Simulation summary

Within BEEF-vdW on rescaled rev-vdW-DF2 geometries, a single manganese solute atom on a substitutional site 4.4 Å below the (110) surface of tungsten (remark: the same calculation in rev-vdW-DF2 missed its lab check on pure metals) is found to have a substitution energy E_sub (references: gas-phase Mn atom, bulk solid W) of -2.77 eV.
Ti-doped Nb(110) (one substitutional Ti in the topmost layer) was studied in BEEF-vdW on rescaled rev-vdW-DF2 geometries (remark: the same calculation in rev-vdW-DF2 missed its lab check on pure metals), where its substitution energy E_sub (Ti on the Nb site, elemental solid reference states) equals -0.09 eV and its E_segr from a like site at 4.6 Å depth to this site (negative if exothermic) equals -0.17 eV.
Within rev-vdW-DF2, the Mg_Ti point defect 4.2 Å beneath the Al-terminated (110) surface of γ-TiAl (hkl relative to the axes of the 4-atom unit cell) (remark: this method missed its lab check on pure metals) is found to have a substitution energy E_sub (Mg on the Ti site, elemental solid reference states) of 0.83 eV.
Within BEEF-vdW on rescaled rev-vdW-DF2 geometries, Cu_Al in NiAl(110) (top surface layer, Al/Ni-terminated) (remark: the same calculation in rev-vdW-DF2 missed its lab check on pure metals) is found to have a substitution energy E_sub (Cu on the Al site, elemental solid reference states) of 1.19 eV and an E_segr from a like site at 4.2 Å depth to this site (negative if exothermic) of 0.10 eV.
Br-doped Ru(0001) (one substitutional Br in the topmost layer) (structural relaxation displaces bromine from the site) was studied in RPBE on rescaled rev-vdW-DF2 geometries (remark: the same calculation in rev-vdW-DF2 missed its lab check on pure metals), where its Br-for-Ru substitutional energy with μ(Br) = E(HBr, gas) − ½E(H2, gas) and μ(Ru) = E(solid Ru) per atom equals -0.15 eV and its E_segr from a like site at 4.2 Å depth to this site (negative if exothermic) equals -4.89 eV.
Within PBEsol on r²SCAN geometries, substitutional rhodium on an tantalum site in a-Ta2N (average over sites) (remark: not checked against measurements; a learned potential made the glass) is found to have a substitution energy relative to bulk Rh and bulk Ta of 0.97 eV.
Within BEEF-vdW on rescaled rev-vdW-DF2 geometries, one P atom filling a single Ti vacancy 0.2 Å beneath the Si/Ti-terminated (0001) facet of Ti5Si3 (structural relaxation displaces phosphorus from the site) (remark: the same calculation in rev-vdW-DF2 missed its lab check on pure metals) is found to have a ΔE for host + PH3(g) → host with P in place of one Ti + 3/2 H2(g) + Ti(s) of -0.40 eV and an E_segr from a like site at 5.1 Å depth to this site (negative if exothermic) of -1.55 eV.
a single nickel solute atom on a substitutional site 3.9 Å below the (100) surface of palladium was studied in BEEF-vdW on rescaled rev-vdW-DF2 geometries (remark: the same calculation in rev-vdW-DF2 missed its lab check on pure metals; magnetic, but relaxed without spin), where its energy change on replacing one Pd with Ni (solid Pd and ferromagnetic solid Ni reservoirs) equals 0.17 eV.
Within BEEF-vdW on rescaled rev-vdW-DF2 geometries, N in place of one Ti atom 2.2 Å below the TiN(100) surface (N relaxes off the site) (remark: the same calculation in rev-vdW-DF2 missed its lab check on pure metals) is found to have a ΔE for host + NH3(g) → host with N in place of one Ti + 3/2 H2(g) + Ti(s) of 4.87 eV.
Within rev-vdW-DF2, Ni(111) (FM state) with P on one Ni site 2.0 Å deep (remark: this method missed its lab check on pure metals) is found to have a substitution energy ΔE_sub (P source: PH3 gas minus 3/2 H2, Ni sink: bulk ferromagnetic Ni) of -1.26 eV and an E_segr from a like site at 4.0 Å depth to this site (negative if exothermic) of 0.01 eV.
Within RPBE on r²SCAN geometries, substitutional tungsten on an tantalum site in a-TaN (average over sites) (remark: not checked against measurements; a learned potential made the glass) is found to have a substitution energy relative to bulk W and bulk Ta of 1.49 eV.
Within BEEF-vdW on rescaled rev-vdW-DF2 geometries, one nickel atom incorporated on the aluminum sublattice in the outermost plane of the aluminum-terminated (110) face of Al3Ti (remark: the same calculation in rev-vdW-DF2 missed its lab check on pure metals) is found to have an energy change on replacing one Al with Ni (solid Al and ferromagnetic solid Ni reservoirs) of 0.46 eV and an E_segr from a like site at 5.4 Å depth to this site (negative if exothermic) of 0.01 eV.
substitutional Cl at the W site 3.1 Å below the Si-terminated (112) surface of tetragonal WSi2 (structural relaxation displaces chlorine from the site) was studied in BEEF-vdW on rescaled rev-vdW-DF2 geometries (remark: the same calculation in rev-vdW-DF2 missed its lab check on pure metals), where its Cl-for-W substitutional energy with μ(Cl) = E(HCl, gas) − ½E(H2, gas) and μ(W) = E(solid W) per atom equals 5.43 eV and its E_segr from a like site at 5.1 Å depth to this site (negative if exothermic) equals -1.03 eV.
O substituted for one Ta atom 3.7 Å beneath the N-terminated (10-11) surface of ε-TaN (structural relaxation displaces oxygen from the site) was studied in BEEF-vdW on rescaled rev-vdW-DF2 geometries (remark: the same calculation in rev-vdW-DF2 missed its lab check on pure metals; metastable, as a structure with a displaced host atom lies over 1 eV lower), where its reaction energy for substituting O for Ta, consuming H2O(g) and releasing H2(g) and Ta(s) equals 3.41 eV.
Within RPBE on rescaled rev-vdW-DF2 geometries, Cu in place of one Al atom in the top plane of the Al/Ir-terminated IrAl(110) surface (remark: the same calculation in rev-vdW-DF2 missed its lab check on pure metals) is found to have a substitution energy E_sub (Cu on the Al site, elemental solid reference states) of 2.01 eV and an E_segr from a like site at 4.4 Å depth to this site (negative if exothermic) of 0.01 eV.
Mg in place of one Mo atom 1.1 Å below the Si-terminated tetragonal MoSi2(112) surface (Mg relaxes off the site) was studied in RPBE on rescaled rev-vdW-DF2 geometries (remark: the same calculation in rev-vdW-DF2 missed its lab check on pure metals), where its substitution energy E_sub (Mg on the Mo site, elemental solid reference states) equals 2.39 eV and its E_segr from a like site at 5.0 Å depth to this site (negative if exothermic) equals -0.53 eV.
W in place of one Si atom 3.3 Å below the Ni/Si-terminated NiSi(010) surface (axes b < a < c) was studied in BEEF-vdW on rescaled rev-vdW-DF2 geometries (remark: the same calculation in rev-vdW-DF2 missed its lab check on pure metals), where its substitution energy E_sub (W on the Si site, elemental solid reference states) equals 2.27 eV and its E_segr from a like site at 5.0 Å depth to this site (negative if exothermic) equals -0.88 eV.
one Hf atom replacing one Si atom 0.6 Å under the Si-terminated (111) face of TiSi2 in the C54 structure (a < b < c setting) was studied in r²SCAN+rVV10 on rescaled rev-vdW-DF2 geometries (remark: the same calculation in rev-vdW-DF2 missed its lab check on pure metals; the clean surface is partly reconstructed), where its substitution energy E_sub (Hf on the Si site, elemental solid reference states) equals 1.66 eV and its E_segr from a like site at 4.4 Å depth to this site (negative if exothermic) equals 0.46 eV.
one boron atom incorporated on the silicon sublattice in the outermost plane of the silicon-terminated (10-12) face of NbSi2 (structural relaxation displaces boron from the site) was studied in BEEF-vdW on rescaled rev-vdW-DF2 geometries (remark: the same calculation in rev-vdW-DF2 missed its lab check on pure metals), where its ΔE for host + BH3(g) → host with B in place of one Si + 3/2 H2(g) + Si(s) equals 0.24 eV and its E_segr from a like site at 4.1 Å depth to this site (negative if exothermic) equals -0.55 eV.
Within BEEF-vdW on rescaled rev-vdW-DF2 geometries, Si in place of one Mo atom 5.2 Å below the Mo(111) surface (remark: the same calculation in rev-vdW-DF2 missed its lab check on pure metals) is found to have a substitution energy E_sub (Si on the Mo site, elemental solid reference states) of -0.11 eV.
Ru in place of one Ir atom 1.8 Å below the Ir(100) surface was studied in r²SCAN+rVV10 on rescaled rev-vdW-DF2 geometries (remark: the same calculation in rev-vdW-DF2 missed its lab check on pure metals; the real surface reconstructs, unlike this one), where its substitution energy E_sub (Ru on the Ir site, elemental solid reference states) equals -0.23 eV and its E_segr from a like site at 3.8 Å depth to this site (negative if exothermic) equals -0.12 eV.
substitutional ruthenium on an tantalum site in a-Ta39Al14N47 (average over sites) was studied in r2SCAN (remark: not checked against measurements; a learned potential made the glass), where its substitution energy relative to bulk Ru and bulk Ta equals 1.87 eV.
Within rev-vdW-DF2, Hf in place of one Ru atom 0.2 Å below the Ru/Si-terminated CsCl-type RuSi(110) surface (remark: this method missed its lab check on pure metals) is found to have a substitution energy E_sub (Hf on the Ru site, elemental solid reference states) of -0.22 eV and an E_segr from a like site at 4.2 Å depth to this site (negative if exothermic) of -1.79 eV.
Within r²SCAN+rVV10 on rescaled rev-vdW-DF2 geometries, N substituting for one Si atom at a depth of 3.4 Å in Si/Ti-terminated TiSi(210) (axes b < c < a, N relaxes off the site) (remark: the same calculation in rev-vdW-DF2 missed its lab check on pure metals) is found to have a ΔE for host + NH3(g) → host with N in place of one Si + 3/2 H2(g) + Si(s) of 1.16 eV and an E_segr from a like site at 5.0 Å depth to this site (negative if exothermic) of -0.38 eV.